Within hybrid DFT (HSE06), Sc2Co3Ir (R-3m) is found to have a volume of 13.7 Å³/atom.

CsInBr2 (R-3m) (+1.5% biaxial strain in the (0001) plane) was studied in CHGNet 0.3.0 (machine-learned potential), where its volume equals 43.8 Å³/atom.